Simulation summary

Within r2SCAN, an Al-on-Zn substitution (site 2 of 2) in MgZn₂O₃ (R3, #146) (1 in every 8 substituted) is found to have a ΔE_sub of -2.30 eV.
TiNbSi4 (F222) was studied in PBEsol, where its average volume per atom equals 14.1 A^3/atom.
Within PBE, the (0001) face of Fe₃Co₂ (R3̄m, #166) (12.3 Å thick film) is found to have a density of states N(E) averaged over approximately E_F ± 0.2 eV of 0.813 states/eV per atom, a DOS spin polarization near E_F of -65.74 % and a maximum site-projected spin moment of 2.629 μB.
The (010) surface of Zr3WRu2Si3 (Amm2) (11.8 Å film) was studied in PBEsol, where its work function Φ equals 4.02 eV.
Hg₂ZnTe₃ (Imm2, #44) was studied in PET-MAD-S 1.6 (machine-learned potential), where its Voigt–Reuss–Hill shear modulus equals 15.91 GPa, its Young's modulus (Voigt–Reuss–Hill average) equals 42.38 GPa, its ν_H equals 0.332, its aggregate compressional wave velocity V_P equals 2.976 km s⁻¹, its polycrystalline transverse sound velocity equals 1.494 km s⁻¹ and its Debye temperature from elastic constants equals 155.6 K.
The (11-20) surface of InGaSbAs (P3m1) (4.3 Å film) was studied in PET-MAD-S 1.6 (machine-learned potential), where its surface energy σ equals 0.34 J/m².
Within r2SCAN+D3(BJ), Hf₄ZrSe₁₀ (C2/m, #12) is found to have an enthalpy of formation of -1.57 eV per atom.
Within PBEsol, a 2D sheet of Sn₂Pt₂S₇Se (Cm, #8) (1-layer slab) (remark: doubtful) is found to have an electron affinity of 4.78 eV.
Within PBE+U, SrMnSbF (P4/nmm, #129) is found to have a maximum site-projected spin moment of 4.529 μB.
Al substituting for Si in GeSiN2O (Cm) (1 in 6) was studied in WC, where its total magnetization of the cell equals 0.986 μB and its maximum site-projected spin moment equals 0.232 μB.
Within PBE, TaSiC₂ (P3m1, #156) is found to have a Debye temperature from elastic constants of 516.0 K.
Within PBEsol, Sc₅GaN₆ (P6̄2m, #189) (remark: doubtful) is found to have an ε_s of 72.8.
A Bi-on-Mn substitution (next to 1 Mg, 1 Mn and 6 Te) in MgMn₂Te₃ (P3̄m1, #164) (1 in every 12 substituted) was studied in PBE, where its ΔE_sub equals 0.90 eV.
Within PET-OMat-S (machine-learned potential), the (11-20) surface of Na2MnN2 (P-3m1) (8.9 Å film) is found to have a surface energy σ of -0.21 J/m².
Within PBE, a neutral N vacancy defect in HfNbN₂ (P3m1, #156) (36 atoms per supercell) is found to have a density of states N(E) averaged over approximately E_F ± 0.4 eV of 0.377 states/eV per atom.
The (101) face of Hf₂Ge (I4/mcm, #140) (10.3 Å thick film) was studied in PBEsol, where its mean NN distance equals 2.742 Å, its distance between the top and bottom atomic planes of the slab equals 8.644 Å and its shortest interatomic contact equals 2.664 Å.
Within PBEsol, hexagonal Pd₂Ge (P6̄2m, #189) is found to have an average volume per atom of 14.7 A^3/atom.
Within LAK, the (001) face of strontianite (strontium carbonate) (Pnma, #62) (12.6 Å thick film) is found to have an IP of 4.82 eV.
Within PBE, the (001) face of TaP₄ (C2/c, #15) (8.3 Å thick film) (remark: doubtful: it includes the strain energy of another functional's geometry) is found to have a surface energy σ of 1.01 J/m².
BaSrHf₂O₆ (I4̄2m, #121) was studied in BLYP, where its average volume per atom equals 14.9 A^3/atom.
Si₅Ge₃Sn₂ (Imm2, #44) was studied in PET-MAD-S 1.6 (machine-learned potential), where its enthalpy of formation equals 0.09 eV per atom.
Within PBE, the (100) surface of CoNiGeSi (P21) (13.7 Å film) is found to have a density of states N(E) averaged over approximately E_F ± 0.2 eV of 0.550 states/eV per atom.
Within PBE0, YSc₂InN₄ (Pmm2, #25) ((001) biaxial strain ε_∥ = +2%, ordered-cell indexing) is found to have a calculated largest eigenvalue gap in the neighborhood of the Fermi level of 2.490 eV and a calculated electronic gap between occupied and empty levels of 2.490 eV.
Within PBEsol, Ge₅Si₇ (P3m1, #156) is found to have a calculated electronic gap between occupied and empty levels of 0.132 eV.